[r2SCAN meta-GGA] InGaZnO₄ quenched into the amorphous state at 3 K ps⁻¹, O atom (bonded to 2 In and 1 Ga; 3.68 Å from the defect) at an O vacancy holding one H (charge -1; as H on metal; the missing O was bonded to 1 Ga and 3 Zn; nearest metals Zn at 2.0 Å, Ga at 2.0 Å, In at 2.1 Å, Zn at 2.8 Å and Ga at 2.9 Å) (remark: not checked against measurements; a learned potential made the glass; metals trap two of the electrons, and in HSE06 such forms are almost never as stable as charge +1; without the cell's charged background, about 0.2 eV higher per unit of positive charge; with the core hole its sign may differ): initial-state O 1s binding-energy shift (relative to its element's mean in the defect-free film) = -0.43 eV, initial-state O 1s binding-energy shift (relative to the same atom without the defect) = -0.07 eV